At the r2SCAN+rVV10 level, MgCo3O4 [Pmm2] (at 10 GPa) shows a calculated VBM–CBM gap of 0.00 eV.

At the DFT-PBEsol level, YLuO3 [P63/mmc] (-3.6% [0001] uniaxial strain) shows a calculated VBM–CBM gap of 2.90 eV.

According to DFT (LDA), Bi2Ru2O7 [Fd-3m] has a calculated VBM–CBM gap of 0.00 eV.

According to DFT (LDA), MgZnW2O8 [P2] has a calculated VBM–CBM gap of 3.03 eV.